Computed values

* clean nickel (111) surface, ordered monolayer of the carboxylic acid C13H10O2 (R-COOH → RCOO* + ½ H2, R = biphenyl-4-yl): rev-vdW-DF2 (remark: this kind of calculation missed its lab check) optimal packing density among 3.21, 3.85 and 4.81 (lowest energy per molecule) 4.81 molecules/nm²
* bare (1-102) surface of α-Al2O3, ordered monolayer of the sulfonic acid C6H6O3S (R-SO3H → RSO3* + H*, R = phenyl, H* on a surface anion): r²SCAN+rVV10 on rev-vdW-DF2 geometries (remark: this kind of calculation missed its lab check) surface coverage giving the lowest energy per molecule, out of 2.74 and 4.11 4.11 molecules/nm²
* clean silver (111) surface, ordered monolayer of the phosphonic acid C12H11O3P (R-PO(OH)2 → RPO3H* + ½ H2, R = biphenyl-4-yl): BEEF-vdW on rev-vdW-DF2 geometries (remark: this kind of calculation missed its lab check) optimal packing density among 3.47, 3.97 and 4.63 (lowest energy per molecule) 3.47 molecules/nm²
* clean aluminum (111) surface, ordered monolayer of the thiol C11H24S (R-SH → RS* + ½ H2, R = undecyl): rev-vdW-DF2 (remark: this kind of calculation missed its lab check) optimal packing density among 3.63, 4.15 and 4.84 (lowest energy per molecule) 3.63 molecules/nm²
* clean rhenium (0001) surface, ordered monolayer of the phosphonic acid C12H27O3P (R-PO(OH)2 → RPO3H* + ½ H2, R = dodecyl): BEEF-vdW on rev-vdW-DF2 geometries (remark: this kind of calculation missed its lab check) optimal packing density among 3.81, 4.36 and 5.08 (lowest energy per molecule) 4.36 molecules/nm²
* bare MgO(100), ordered monolayer of the phosphonic acid C12H27O3P (R-PO(OH)2 → RPO3H* + H*, R = dodecyl, H* on a surface anion): BEEF-vdW on rev-vdW-DF2 geometries (remark: this kind of calculation missed its lab check; at one density or more, protons moved, so the layer isn't quite the equation's product; at one density or more, the molecules pull a cation off the surface, and may etch it) optimal packing density among 3.25, 3.79 and 4.55 (lowest energy per molecule) 4.55 molecules/nm²
* bare (101) surface of anatase TiO2, ordered monolayer of the carboxylic acid C8H8O2 (R-COOH → RCOO* + H*, R = benzyl, H* on a surface anion): r²SCAN+rVV10 on rev-vdW-DF2 geometries (remark: this kind of calculation missed its lab check) optimal packing density among 2.58, 3.45 and 5.17 (lowest energy per molecule) 2.58 molecules/nm²
* bare (100)-oriented TiN surface, ordered monolayer of the thiol C6H5F9S (R-SH → RS* + ½ H2, R = 1H,1H,2H,2H-perfluorohexyl): rev-vdW-DF2 (remark: this kind of calculation missed its lab check) optimal packing density among 2.8, 3.2 and 3.74 (lowest energy per molecule) 2.80 molecules/nm²
* clean cobalt (0001) surface, ordered monolayer of the carboxylic acid C13H10O2 (R-COOH → RCOO* + ½ H2, R = biphenyl-4-yl): BEEF-vdW on rev-vdW-DF2 geometries (remark: this kind of calculation missed its lab check) optimal packing density among 3.17, 3.81 and 4.76 (lowest energy per molecule) 3.81 molecules/nm²
* clean iridium (111) surface, ordered monolayer of the phosphonic acid C12H27O3P (R-PO(OH)2 → RPO3* + H2, R = dodecyl): rev-vdW-DF2 (remark: this kind of calculation missed its lab check) optimal packing density among 3.93, 4.49 and 5.24 (lowest energy per molecule) 4.49 molecules/nm²
* clean rhodium (111) surface, ordered monolayer of the carboxylic acid C13H23F3O2 (R-COOH → RCOO* + ½ H2, R = 12,12,12-trifluorododecyl): BEEF-vdW on rev-vdW-DF2 geometries (remark: this kind of calculation missed its lab check) optimal packing density among 3.22, 4.02 and 4.6 (lowest energy per molecule) 4.02 molecules/nm²
* H-terminated Si(110) (one H per surface Si atom), ordered monolayer of the alkyne C14H26 (Si-H* + R-C≡CH → Si-CH=CHR*, R = dodecyl): r²SCAN+rVV10 on rev-vdW-DF2 geometries (remark: this kind of calculation missed its lab check) surface coverage giving the lowest energy per molecule, out of 3.19 and 4.79 3.19 molecules/nm²
* bare (10-10)-oriented AlN surface, ordered monolayer of the carboxylic acid C8H8O2 (R-COOH → RCOO* + H*, R = benzyl, H* on a surface anion): r²SCAN+rVV10 on rev-vdW-DF2 geometries (remark: this kind of calculation missed its lab check) optimal packing density among 2.59, 3.24 and 4.32 (lowest energy per molecule) 2.59 molecules/nm²
* bare ZnO(10-10) in the wurtzite structure, ordered monolayer of the phosphonic acid C12H24F3O3P (R-PO(OH)2 → RPO3H* + H*, R = 12,12,12-trifluorododecyl, H* on a surface anion): r²SCAN+rVV10 on rev-vdW-DF2 geometries (remark: this kind of calculation missed its lab check; at one density or more, protons moved, so the layer isn't quite the equation's product) optimal packing density among 2.39, 2.98 and 3.98 (lowest energy per molecule) 2.98 molecules/nm²